Relaxed structures from a DFT study of the C vacancy at the Si core of the 90° Shockley partial in SiC (F-43m)

They can include metastable forms and reference structures, such as a clean host or a free molecule. Learned potentials proposed many of the starting structures, and made any amorphous part.

The defect in the dipole's cell (C287Si288, charge -2), relaxed in r2SCAN:
575
Lattice="15.0888 -15.1411 0.0158 16.9147 15.1411 -0.0209 0 0 12.3218" pbc="T T T"
C 15.707 -12.924 0.013
Si 17.46 -12.281 0.016
C 12.055 -10.417 0.013
C 17.393 -10.391 0.01
Si 13.838 -9.778 0.012
C 8.446 -7.877 0.02
C 13.826 -7.884 0.008
Si 15.61 -7.253 0.006
Si 10.248 -7.24 0.007
C 15.648 -5.363 0.004
C 20.929 -5.379 0.004
Si 22.702 -4.789 0.021
Si 17.433 -4.731 0.002
Si 6.644 -4.627 0.015
C 22.755 -2.9 0.022
C 27.848 -2.918 0.008
C 6.585 -2.722 0.013
Si 2.894 -2.181 0.014
Si 14.029 -2.201 0
C 2.616 -0.298 0.037
C 14.274 -0.316 -0.003
Si 0.819 0.324 0.007
C 16.266 2.211 -0.005
C 27.267 2.158 0.007
C 5.837 2.338 -0.003
Si 29.045 2.829 -0.004
Si 12.776 2.868 -0.004
C 12.849 4.745 0.002
C 18.151 4.737 0
C 23.548 4.687 0.03
Si 25.352 5.339 0.007
Si 14.613 5.366 0
Si 19.949 5.365 0.005
C 9.341 7.238 -0.004
C 14.632 7.248 0.004
C 19.974 7.266 0.003
Si 11.102 7.844 0.018
Si 16.399 7.887 0
Si 21.769 7.915 0.009
C 11.084 9.711 0.046
C 16.368 9.775 -0.004
C 21.759 9.821 0
Si 12.829 10.351 0.005
Si 18.137 10.417 -0.005
C 18.04 12.304 -0.012
Si 14.475 12.907 -0.016
Si 6.183 0.48 0.066
Si 10.758 0.452 0.081
Si 23.541 2.762 0.065
Si 24.525 -2.325 0.17
C 25.056 -0.5 0.607
Si 8.51 0.25 1.032
C 26.591 -0.495 1.317
C 13.051 -12.936 1.549
C 20.021 -10.343 1.541
Si 16.507 -9.769 1.55
C 16.492 -7.882 1.547
C 21.776 -7.879 1.537
Si 12.933 -7.254 1.55
Si 23.547 -7.299 1.547
Si 18.263 -7.247 1.545
C 12.974 -5.357 1.549
C 18.294 -5.364 1.543
Si 20.069 -4.753 1.544
Si 9.399 -4.675 1.528
Si 14.774 -4.729 1.546
C 20.152 -2.867 1.538
C 9.482 -2.81 1.5
C 14.885 -2.838 1.545
Si 11.327 -2.175 1.532
Si 16.694 -2.204 1.536
C 22.171 -0.38 1.488
C 11.671 -0.297 1.549
C 16.929 -0.317 1.52
Si 13.438 0.323 1.538
Si 18.752 0.313 1.495
Si 30.177 0.311 1.513
C 3.251 2.24 1.54
C 13.624 2.213 1.534
C 18.954 2.202 1.525
C 8.415 2.278 1.479
Si 15.403 2.844 1.534
Si 20.789 2.81 1.532
Si 4.97 2.929 1.525
Si 10.145 2.896 1.525
C 15.487 4.734 1.539
C 20.845 4.715 1.542
C 26.244 4.667 1.541
C 10.208 4.77 1.534
Si 6.697 5.398 1.507
Si 11.971 5.361 1.541
Si 17.267 5.369 1.539
C 17.291 7.261 1.54
Si 13.743 7.865 1.546
Si 19.075 7.9 1.54
C 13.716 9.746 1.548
C 19.051 9.796 1.537
Si 15.466 10.394 1.537
Si 20.839 10.453 1.536
C 15.375 12.281 1.525
Si 17.117 12.933 1.525
C 16.887 14.823 1.521
Si 14.816 -12.295 1.553
C 14.738 -10.406 1.551
Si 11.134 -9.804 1.555
C 11.135 -7.893 1.552
Si 7.551 -7.214 1.56
C 23.544 -5.447 1.557
C 7.566 -5.288 1.552
Si 25.293 -4.842 1.624
C 3.843 -2.794 1.558
Si 21.925 -2.272 1.552
Si 26.968 -2.331 1.555
Si 5.646 -2.097 1.56
C 5.32 -0.224 1.611
Si 3.491 0.352 1.564
Si 26.269 2.73 1.553
Si 22.653 5.339 1.568
C 11.985 7.233 1.554
C 22.671 7.261 1.551
C 25.266 -2.997 1.714
C 24.381 2.109 1.657
Si 23.919 0.234 1.868
C 9.082 -0.301 2.911
Si 8.634 -2.115 3.022
C 29.278 -0.337 3.013
Si 21.337 0.271 3.016
Si 27.403 0.264 2.965
Si 7.575 2.934 3.001
C 7.57 4.803 3.046
C 15.71 -12.924 3.093
Si 17.463 -12.284 3.097
C 12.051 -10.426 3.092
C 17.392 -10.397 3.091
Si 13.836 -9.783 3.09
Si 19.147 -9.751 3.087
C 8.445 -7.884 3.099
C 13.826 -7.889 3.089
C 19.129 -7.878 3.087
Si 15.61 -7.255 3.087
Si 20.896 -7.274 3.08
Si 10.245 -7.238 3.095
C 15.65 -5.365 3.084
C 20.905 -5.414 3.084
C 10.273 -5.333 3.091
Si 22.671 -4.847 3.09
Si 12.086 -4.708 3.091
Si 17.433 -4.732 3.082
Si 6.664 -4.621 3.093
C 22.678 -3.019 3.088
C 27.851 -2.905 3.102
C 12.183 -2.811 3.097
C 17.538 -2.845 3.077
C 6.658 -2.663 3.092
Si 2.879 -2.188 3.087
Si 14.022 -2.195 3.087
Si 19.325 -2.222 3.075
C 2.618 -0.3 3.091
C 14.272 -0.311 3.088
C 19.543 -0.333 3.052
Si 0.826 0.324 3.074
Si 10.811 0.338 3.07
Si 16.082 0.321 3.072
C 11 2.229 3.059
C 16.274 2.211 3.071
C 21.654 2.159 3.095
C 27.242 2.163 3.066
C 5.807 2.366 3.075
Si 12.766 2.844 3.071
Si 18.075 2.841 3.069
Si 29.034 2.818 3.063
C 12.839 4.73 3.081
C 18.154 4.736 3.076
C 23.544 4.685 3.129
Si 25.352 5.333 3.088
Si 9.334 5.385 3.066
Si 14.608 5.358 3.079
Si 19.953 5.363 3.081
C 9.337 7.247 3.079
C 14.628 7.242 3.084
C 19.978 7.268 3.08
Si 11.105 7.839 3.099
Si 16.396 7.883 3.08
Si 21.775 7.916 3.086
C 11.092 9.696 3.128
C 16.364 9.771 3.077
C 21.769 9.836 3.078
Si 12.828 10.354 3.093
Si 18.131 10.412 3.074
C 18.031 12.299 3.066
Si 14.469 12.916 3.057
Si 6.007 0.514 3.209
Si 23.53 2.762 3.185
Si 24.359 -2.349 3.267
C 23.845 -0.513 3.731
Si 8.105 0.499 4.239
C 22.303 -0.5 4.402
C 26.734 -0.381 4.55
C 8.427 2.317 4.549
C 13.036 -12.941 4.626
Si 14.808 -12.301 4.631
C 14.733 -10.41 4.632
C 20.023 -10.357 4.636
Si 11.153 -9.785 4.635
Si 16.504 -9.773 4.631
C 11.147 -7.885 4.631
C 16.489 -7.885 4.628
C 21.776 -7.878 4.622
Si 12.939 -7.251 4.629
Si 18.259 -7.25 4.625
Si 23.546 -7.289 4.635
Si 7.548 -7.225 4.639
C 12.98 -5.357 4.625
C 18.289 -5.371 4.624
C 23.546 -5.43 4.643
C 7.555 -5.3 4.636
Si 20.062 -4.766 4.622
Si 9.376 -4.667 4.632
Si 14.778 -4.729 4.624
C 20.138 -2.89 4.619
C 3.812 -2.826 4.626
C 14.892 -2.84 4.621
C 9.413 -2.749 4.635
Si 21.908 -2.328 4.61
Si 26.962 -2.274 4.633
Si 11.3 -2.154 4.646
Si 16.697 -2.203 4.617
Si 5.588 -2.138 4.626
C 16.929 -0.316 4.611
Si 3.419 0.337 4.649
Si 13.42 0.333 4.633
Si 18.732 0.317 4.597
Si 30.155 0.308 4.574
C 3.247 2.233 4.628
C 13.63 2.218 4.613
C 18.942 2.207 4.613
Si 15.411 2.844 4.611
Si 20.769 2.823 4.619
Si 26.338 2.808 4.639
Si 4.975 2.913 4.625
Si 10.181 2.892 4.592
C 15.489 4.734 4.618
C 20.836 4.723 4.627
C 26.279 4.711 4.624
C 10.209 4.765 4.605
Si 22.646 5.347 4.65
Si 6.695 5.397 4.593
Si 11.976 5.363 4.622
Si 17.269 5.366 4.617
C 11.986 7.233 4.636
C 17.289 7.257 4.619
C 22.665 7.262 4.632
Si 13.746 7.864 4.625
Si 19.071 7.891 4.62
C 13.718 9.74 4.627
C 19.04 9.783 4.615
Si 15.466 10.396 4.616
Si 20.823 10.43 4.615
C 15.372 12.286 4.603
Si 17.116 12.933 4.604
C 16.886 14.825 4.588
Si 25.302 -4.83 4.682
C 25.28 -2.976 4.739
C 5.16 -0.278 4.683
C 11.584 -0.272 4.667
C 24.555 2.143 4.742
Si 24.988 0.26 4.954
C 7.809 -0.291 5.955
Si 21.508 0.262 6.047
Si 8.328 -2.14 6.103
C 19.629 -0.335 6.099
C 29.362 -0.34 6.13
Si 16.084 0.323 6.146
Si 27.569 0.263 6.084
C 21.685 2.161 6.137
C 5.866 2.259 6.149
C 11.07 2.347 6.145
Si 7.584 2.928 6.099
C 7.573 4.79 6.127
Si 9.339 5.38 6.144
C 18.034 12.3 6.149
Si 14.475 12.907 6.146
C 15.705 -12.926 6.174
Si 17.458 -12.285 6.177
C 12.055 -10.421 6.175
C 17.392 -10.395 6.172
Si 13.838 -9.78 6.174
Si 19.147 -9.741 6.166
C 8.445 -7.881 6.181
C 13.827 -7.886 6.17
C 19.135 -7.865 6.165
Si 15.61 -7.253 6.168
Si 20.907 -7.257 6.163
Si 10.247 -7.241 6.17
C 15.65 -5.363 6.166
C 20.929 -5.38 6.167
C 10.281 -5.336 6.159
Si 22.702 -4.789 6.182
Si 6.608 -4.688 6.176
Si 12.095 -4.715 6.163
Si 17.434 -4.73 6.163
C 22.755 -2.9 6.184
C 27.848 -2.918 6.169
C 6.527 -2.803 6.17
C 12.202 -2.827 6.158
C 17.542 -2.84 6.158
Si 2.883 -2.191 6.176
Si 14.033 -2.197 6.159
Si 19.337 -2.219 6.15
C 2.61 -0.305 6.197
C 14.293 -0.314 6.153
Si 0.813 0.322 6.169
Si 6.047 0.359 6.181
C 16.273 2.212 6.154
C 27.266 2.157 6.169
Si 18.071 2.844 6.153
Si 23.541 2.761 6.226
Si 29.045 2.827 6.158
Si 12.816 2.894 6.154
C 18.15 4.736 6.16
C 23.547 4.685 6.191
C 12.865 4.764 6.162
Si 25.352 5.336 6.168
Si 14.624 5.376 6.161
Si 19.947 5.359 6.165
C 9.339 7.24 6.156
C 14.636 7.255 6.165
C 19.967 7.256 6.164
Si 11.102 7.847 6.178
Si 16.401 7.889 6.16
Si 21.758 7.895 6.17
C 11.083 9.713 6.207
C 16.366 9.776 6.157
C 21.734 9.793 6.16
Si 12.83 10.352 6.166
Si 18.133 10.413 6.156
Si 24.525 -2.325 6.331
Si 10.908 0.494 6.265
C 25.056 -0.5 6.768
Si 8.817 0.5 7.297
C 26.591 -0.495 7.479
C 9.416 -2.739 7.622
C 22.17 -0.379 7.649
C 8.446 2.313 7.615
C 13.052 -12.938 7.711
Si 14.816 -12.297 7.716
C 14.738 -10.407 7.713
C 20.026 -10.363 7.692
Si 11.134 -9.804 7.716
Si 16.507 -9.77 7.711
C 11.136 -7.894 7.711
C 16.492 -7.882 7.707
C 21.776 -7.885 7.699
Si 12.933 -7.255 7.71
Si 23.546 -7.3 7.711
Si 7.549 -7.221 7.724
Si 18.262 -7.247 7.705
C 12.975 -5.357 7.707
C 18.294 -5.364 7.703
C 23.544 -5.448 7.719
C 7.556 -5.295 7.712
Si 20.069 -4.752 7.705
Si 9.376 -4.657 7.676
Si 14.775 -4.728 7.705
C 20.152 -2.866 7.699
C 3.829 -2.809 7.721
C 14.887 -2.837 7.703
Si 21.925 -2.272 7.713
Si 26.968 -2.331 7.716
Si 11.335 -2.151 7.683
Si 16.696 -2.202 7.696
Si 5.621 -2.137 7.737
C 11.754 -0.299 7.728
C 16.933 -0.315 7.683
Si 3.485 0.344 7.73
Si 13.49 0.325 7.708
Si 18.754 0.314 7.657
Si 30.179 0.311 7.677
C 3.256 2.231 7.697
C 13.643 2.219 7.697
C 18.955 2.203 7.688
Si 26.268 2.73 7.715
Si 15.415 2.848 7.698
Si 20.789 2.809 7.694
Si 4.982 2.904 7.685
Si 10.192 2.937 7.678
C 15.492 4.737 7.701
C 20.844 4.714 7.704
C 26.243 4.668 7.703
C 10.216 4.792 7.695
Si 22.653 5.337 7.73
Si 6.697 5.391 7.673
Si 11.983 5.374 7.702
Si 17.271 5.37 7.701
C 11.989 7.241 7.715
C 17.291 7.261 7.702
C 22.669 7.257 7.713
Si 13.747 7.87 7.707
Si 19.073 7.897 7.703
C 13.717 9.749 7.71
C 19.045 9.791 7.699
Si 15.467 10.396 7.699
Si 20.829 10.44 7.701
C 15.376 12.282 7.688
Si 17.119 12.933 7.69
C 16.893 14.823 7.688
Si 25.293 -4.842 7.786
C 5.319 -0.255 7.772
C 24.381 2.11 7.818
C 25.266 -2.997 7.876
Si 23.918 0.234 8.03
C 9.1 -0.269 8.989
Si 27.404 0.264 9.126
C 17.394 -10.399 9.25
Si 19.15 -9.755 9.242
C 13.826 -7.889 9.249
C 19.13 -7.881 9.242
Si 15.61 -7.255 9.247
Si 20.897 -7.276 9.241
Si 10.242 -7.229 9.246
C 15.65 -5.365 9.244
C 20.906 -5.415 9.245
C 10.268 -5.314 9.232
Si 12.086 -4.704 9.245
Si 17.433 -4.732 9.243
C 22.678 -3.019 9.249
C 12.184 -2.81 9.244
C 17.538 -2.844 9.239
Si 14.025 -2.192 9.243
Si 19.325 -2.221 9.236
Si 8.623 -2.079 9.217
C 19.543 -0.332 9.216
C 29.279 -0.337 9.175
Si 0.838 0.324 9.242
Si 10.845 0.338 9.228
Si 16.092 0.323 9.243
Si 21.337 0.271 9.179
C 11.007 2.234 9.213
C 16.277 2.213 9.237
C 27.242 2.163 9.228
C 5.809 2.358 9.236
Si 12.774 2.847 9.232
Si 18.077 2.843 9.233
Si 29.034 2.818 9.225
Si 7.58 2.901 9.187
C 12.842 4.732 9.24
C 18.156 4.738 9.239
C 7.576 4.783 9.204
Si 9.334 5.384 9.233
Si 14.611 5.36 9.241
Si 19.954 5.365 9.244
C 9.337 7.246 9.242
C 14.63 7.244 9.245
C 19.979 7.27 9.242
Si 16.397 7.885 9.242
Si 21.777 7.919 9.25
C 16.366 9.773 9.239
C 21.771 9.839 9.24
Si 18.134 10.414 9.239
C 18.037 12.302 9.231
Si 14.47 12.916 9.219
C 15.715 -12.925 9.254
Si 17.468 -12.286 9.258
C 12.052 -10.425 9.253
Si 13.836 -9.783 9.251
C 8.445 -7.879 9.261
Si 22.671 -4.848 9.252
Si 6.666 -4.615 9.26
C 27.851 -2.905 9.264
C 6.662 -2.659 9.256
Si 2.888 -2.187 9.262
C 2.641 -0.299 9.265
C 14.291 -0.308 9.265
C 21.654 2.16 9.257
Si 23.53 2.763 9.347
C 23.544 4.686 9.292
Si 25.352 5.336 9.251
Si 11.105 7.839 9.262
C 11.093 9.696 9.29
Si 12.829 10.355 9.256
Si 24.359 -2.349 9.428
Si 6.034 0.504 9.369
C 23.845 -0.513 9.892
Si 8.081 0.382 10.439
C 22.303 -0.5 10.564
C 26.734 -0.381 10.71
Si 30.158 0.309 10.734
C 8.422 2.277 10.713
C 16.89 14.826 10.749
C 13.038 -12.94 10.786
Si 14.811 -12.301 10.792
C 14.735 -10.409 10.792
C 20.023 -10.345 10.788
Si 11.152 -9.78 10.793
Si 16.506 -9.773 10.79
C 11.145 -7.878 10.786
C 16.489 -7.885 10.788
C 21.779 -7.881 10.78
Si 18.26 -7.252 10.783
Si 23.547 -7.29 10.798
Si 7.551 -7.21 10.803
Si 12.938 -7.248 10.787
C 12.978 -5.355 10.782
C 18.289 -5.371 10.783
C 23.547 -5.431 10.804
C 7.567 -5.281 10.798
Si 20.062 -4.766 10.782
Si 25.303 -4.83 10.844
Si 14.777 -4.728 10.783
Si 9.392 -4.648 10.792
C 20.138 -2.89 10.78
C 3.84 -2.803 10.792
C 9.466 -2.755 10.784
C 14.89 -2.84 10.781
Si 21.908 -2.328 10.771
Si 26.962 -2.274 10.794
Si 11.307 -2.166 10.799
Si 16.696 -2.203 10.779
Si 5.639 -2.09 10.81
C 11.563 -0.279 10.83
C 16.932 -0.316 10.78
Si 3.458 0.348 10.831
Si 13.405 0.331 10.799
Si 18.733 0.317 10.762
C 3.249 2.239 10.788
C 13.618 2.216 10.779
C 18.943 2.208 10.777
Si 15.404 2.843 10.776
Si 20.77 2.825 10.782
Si 26.338 2.81 10.8
Si 4.973 2.928 10.786
Si 10.16 2.876 10.754
C 15.487 4.733 10.78
C 20.839 4.726 10.789
C 26.279 4.713 10.785
C 10.206 4.755 10.767
Si 6.702 5.391 10.754
Si 11.97 5.356 10.784
Si 17.269 5.367 10.78
Si 22.648 5.353 10.812
C 11.985 7.229 10.797
C 17.292 7.26 10.781
C 22.67 7.271 10.794
Si 13.744 7.861 10.787
Si 19.076 7.898 10.783
C 13.719 9.739 10.789
C 19.051 9.793 10.778
Si 15.466 10.396 10.778
Si 20.838 10.45 10.781
C 15.374 12.287 10.765
Si 17.119 12.934 10.767
C 25.28 -2.976 10.9
C 5.218 -0.239 10.888
C 24.555 2.143 10.903
Si 24.988 0.26 11.115
Si 21.509 0.262 12.208
Si 27.569 0.263 12.244
Si 19.149 -9.736 12.326
C 19.136 -7.861 12.325
Si 20.908 -7.256 12.321
C 10.287 -5.343 12.318
Si 12.095 -4.715 12.324
C 12.208 -2.828 12.321
C 17.541 -2.842 12.32
Si 19.336 -2.219 12.312
Si 8.449 -2.007 12.305
C 19.631 -0.335 12.261
C 29.361 -0.34 12.289
Si 16.072 0.321 12.31
C 21.686 2.161 12.298
C 11.022 2.301 12.31
Si 18.069 2.845 12.314
Si 7.588 2.915 12.276
C 7.578 4.79 12.287
Si 9.339 5.374 12.308
